DFT-LDA predicts that a F dopant on a B site in yttrium hexaboride (YB<sub>6</sub>) (Pm-3m) (site fraction 1/24) has a density of states N(E) averaged over approximately E<sub>F</sub> ± 0.4 eV of 0.135 states/eV per atom.
r²SCAN+SOC gives a Zn dopant on an Au site in Ba<sub>2</sub>CaAu (P4/mmm) (site fraction 1/8) a density of states N(E) averaged over approximately E<sub>F</sub> ± 0.4 eV of 0.973 states/eV per atom.
r²SCAN gives the neutral Ir vacancy in Mg<sub>3</sub>IrCu<sub>2</sub> (P-3m1) (supercell size: 48 atoms) a density of states N(E) averaged over approximately E<sub>F</sub> ± 0.4 eV of 0.309 states/eV per atom.
GGA-PBEsol predicts that CrTa2NbC4 (R3m) has a density of states N(E) averaged over approximately E<sub>F</sub> ± 0.4 eV of 0.434 states/eV per atom, a spin polarization P close to the Fermi level of 18.32 % and a maximum site-projected spin moment of 1.561 μB.
AM05 gives NbW<sub>3</sub>CN<sub>3</sub> (P-6m2) a density of states N(E) averaged over approximately E<sub>F</sub> ± 0.4 eV of 0.349 states/eV per atom.
GGA-PBEsol gives a Hg dopant on an In site (next to 6 Cu and 6 In) in CuIn (C2/m) (site fraction 1/15) a density of states N(E) averaged over approximately E<sub>F</sub> ± 0.4 eV of 0.235 states/eV per atom.
HSE predicts that Cu substituting for Ni in L12 PtNi3 (Pm-3m) (1 in 24) (remark: doubtful: the cell isn't fully relaxed) has a density of states N(E) averaged over approximately E<sub>F</sub> ± 0.4 eV of 0.376 states/eV per atom, a spin polarization P close to the Fermi level of -56.85 %, a M<sub>tot</sub> per cell of 24.7 μB and a maximum site-projected spin moment of 1.211 μB.
OFR2 gives Ge<sub>4</sub>SiC (I-4m2) a density of states N(E) averaged over approximately E<sub>F</sub> ± 0.4 eV of 0.090 states/eV per atom.